Computed values

* α-cristobalite SiO2(101) at a hydroxyl coverage of 4.9 nm⁻² (one OH per silanol Si), reaction O-InMe2* + H2Se → O-InMe(SeH)* + CH4 (co-reactant's ligand exchange; following O-H* + InMe3 → O-InMe2* + CH4; the grafted In is bonded to one O and one OH of the surface), periodic cell with a 1.63 nm² cross section: r²SCAN+rVV10 (remark: this method missed its lab check on barriers) forward barrier from the adsorbed state 0.69 eV, E_TS relative to the separated reactants 0.27 eV, reverse barrier height measured from the adsorbed product state 1.82 eV
* unmodified (-111) face of monoclinic-phase HfO2, etch step *HfCl + HCl(g) → *HfCl-Cl + H (on 1 O), where Cl is shared with Hf (HCl splitting its H-Cl bond; once the site has reacted with 1 HCl), lateral cell area of 1.31 nm²: RPBE//r²SCAN+rVV10 (remark: not checked against measurements; a higher saddle may lie on the way; a lower path may exist; the saddle covers only a later part of the step) forward activation energy, relative to the initial state (IS) 0.72 eV, TS energy relative to separated reactants 0.20 eV
* bare α-Al2O3(0001), reaction SiCl3* → SiCl2* + Cl* (further dissociation; following Si2Cl6 → SiCl3* + SiCl3*; the grafted Si is bonded to one O of the surface; SiCl3 = trichlorosilyl), 1.37 nm² cell: HSE06-D3(BJ)//r²SCAN+rVV10 (remark: not checked against measurements) activation energy relative to the initial point of the path 0.13 eV, reverse activation barrier E_a(rev) 0.00 eV
* H-covered Ge(111) with one adatom bound to each topmost Ge, etch step (*Ge)3GeH + I(g) → (*Ge)3Ge• + HI(g) (I• taking H), periodic slab with a lateral area of 1.25 nm²: HSE06-D3(BJ)//r²SCAN+rVV10 with a ωB97M-V cluster correction (remark: r2SCAN+rVV10 missed its lab check on barriers; a barrierless path may exist; a lower path may exist; its electronic state is in doubt; no saddle was found; semilocal DFT tends to lower or remove radicals' barriers) forward barrier from the adsorbed state 0.28 eV
* otherwise hydrogen-terminated Si(001)-2×1 surface, reaction F* + H* → HF(g) (recombinative desorption) at facing atoms of two dimer rows (Si-F and Ge-H), periodic cell with a 2.36 nm² cross section: rev-vdW-DF2//r²SCAN+rVV10 (remark: r2SCAN+rVV10 missed its lab check on barriers; a state with two lone dangling bonds may have a lower, spin-polarized form) activation energy 2.61 eV, reverse barrier height measured from the adsorbed product state 0.06 eV, overall E_a (max. rise from any state to a later state, incl. desorption) 2.96 eV
* Br-terminated Si(100)-(2×1), one Br per dimer atom, etch step (*Si)2(*SiBr)SiBr + H(g) → (*Si)(*SiBr)SiHBr + *Si• (H• breaking the Si-Si back bond), lateral cell area of 1.18 nm²: rev-vdW-DF2//r²SCAN+rVV10 (remark: r2SCAN+rVV10 missed its lab check on barriers; semilocal DFT tends to lower or remove radicals' barriers; the saddle may be that of another motion) activation energy E_a, referenced to the adsorbed state 0.03 eV, TS energy relative to separated reactants -0.05 eV, barrier height for the reverse reaction 0.83 eV, largest cumulative energy rise between any state and a later one on the reaction pathway 0.03 eV
* a-Si2N2O with coverages of 1.7 nm⁻² for NH2, 3.4 nm⁻² for OH and 3.4 nm⁻² for NH, etch step (*NH)2(*O)SiF + HCl(g) → (*NH)2SiClF + *OH (HCl breaking the Si-O back bond), Si–F = 1.59 Å, Si–O = 1.64 Å and Si–N = 1.69/1.71 Å at the reacting Si before scission of its 1.64 Å bond, 1.18 nm² supercell: r²SCAN+rVV10 (remark: this method missed its lab check on barriers; a higher saddle may lie on the way; a proton is already shared or passed in the adsorbed state; its edge-sharing tetrahedra may be unusually reactive; one patch of a glass that a learned potential made; one site of one small amorphous model; the surface is metastable, as it has a lower form) forward barrier from the adsorbed state 1.89 eV
* β-Si3N4(0001) with 6.0 NH2 and 6.0 NH per nm², reaction N-W(NtBu)2(NMe2)* + N2H4 → N-W(NtBu)2(NHNH2)* + HNMe2 (co-reactant's ligand exchange; following N-H* + W(NtBu)2(NMe2)2 → N-W(NtBu)2(NMe2)* + HNMe2; the grafted W is bonded to one NH of the surface), 1.50 nm² cell: HSE06-D3(BJ)//r²SCAN+rVV10 (remark: r2SCAN+rVV10 missed its lab check on barriers) forward barrier from the adsorbed state 1.15 eV, E_TS relative to the separated reactants 0.66 eV, reverse barrier height measured from the adsorbed product state 0.85 eV
* bare GaP(110), etch step *GaBr2 + Br2(g) → *GaBr2-Br + Br (on 1 P), where Br is shared with Ga (Br2 splitting its Br-Br bond; once the site has reacted with 2 Br2), 1.25 nm² cell: HSE06-D3(BJ)//r²SCAN+rVV10 (remark: not checked against measurements; a barrierless path may exist; a higher saddle may lie on the way; a lower path may exist; the molecule first splits at other atoms; the saddle covers only a later part of the step) barrier height above the first point on the reaction path 0.28 eV, barrier height relative to the separated reactants -2.86 eV
* rutile GeO2(110) fluorinated to 5.6 terminal F and 5.6 bridging F per nm², etch step *GeF + HF(g) → *GeF-F + H (on 1 O) (HF splitting its H-F bond), periodic slab with a lateral area of 1.07 nm²: RPBE//r²SCAN+rVV10 (remark: not checked against measurements; other bonds change too; sensitive to the slab's thickness) forward barrier from the adsorbed state 1.97 eV, barrier height relative to the separated reactants 1.96 eV, backward barrier 0.77 eV
* hydroxylated anatase TiO2(001), with 4.7 terminal OH per nm², reaction O-H* + TiCp2Cl2 → O-Ti(C5H5)2Cl* + HCl (first ligand exchange), 1.28 nm² cell: HSE06-D3(BJ)//r²SCAN+rVV10 (remark: r2SCAN+rVV10 missed its lab check on barriers; a lower path may exist) E_a (relative to the adsorbed state) 1.26 eV, transition state energy with respect to the isolated reactants 0.15 eV, activation energy of the reverse reaction starting from an intermediate 1.48 eV
* clean InP(110) surface, etch step SOCl2(g) → 2 Cl (each on 1 In) + SO (on 1 In and 1 P) (SOCl2 breaking its S-Cl bond), lateral cell area of 1.47 nm²: HSE06-D3(BJ)//r²SCAN+rVV10 (remark: not checked against measurements; a lower path may exist) activation energy E_a, referenced to the adsorbed state 0.20 eV, TS energy relative to separated reactants -0.46 eV, barrier height for the reverse reaction 1.86 eV, largest cumulative energy rise between any state and a later one on the reaction pathway 0.20 eV
* otherwise pristine InAs(001)-(2×4)β2, reaction Cl* + H* → HCl(g) (recombinative desorption) at a threefold atom at the trench's edge and the dimer atom that it bears (In-Cl and As-H), 2.96 nm² slab cell: HSE06-D3(BJ)//r²SCAN+rVV10 (remark: r2SCAN+rVV10 missed its lab check on barriers) activation energy 1.17 eV, reverse reaction barrier relative to the adsorbed product state 0.18 eV, effective energy barrier including the desorption step (largest climb from any state to any later state) 1.34 eV
* amorphous GeSe2 network, reaction Ge-Se + HCl → Ge-Cl + H-Se of one molecule with one Ge-Se bond, via the lowest-energy TS located among the bonds studied: PBE0-D3(BJ) on r²SCAN+rVV10 geometries (remark: barely checked against measurements; a learned potential made the glass; probably about 0.2 eV too low, to judge by coupled cluster on molecules) E_a (from the molecule's lowest state next to the bond) 0.61 eV
* clean GaN (10-10) facet, reaction N2H4(g) → N2H3* + H* (dissociative adsorption; N2H3 goes to the Ga atom and H to the N atom) at two top atoms that face each other across a trough (bare Ga and bare N), 1.32 nm² slab cell: r²SCAN+rVV10 (remark: this method missed its lab check on barriers) E_a (relative to the adsorbed state) 0.14 eV, transition state energy with respect to the isolated reactants -2.04 eV, reverse activation barrier E_a(rev) 0.60 eV
* hydroxylated wurtzite ZnO(0001), with 5.6 bridging OH per nm², reaction O-H* + O-ZnMe* → (O)2Zn* + CH4 (later ligand exchange; following O-H* + ZnMe2 → O-ZnMe* + CH4; the grafted Zn is bonded to one O and one OH of the surface), 1.08 nm² cell: r²SCAN+rVV10 (remark: this method missed its lab check on barriers; may be largely strain; the polar slab has an unscreened field) activation energy 1.51 eV, reverse barrier height measured from the adsorbed product state 0.69 eV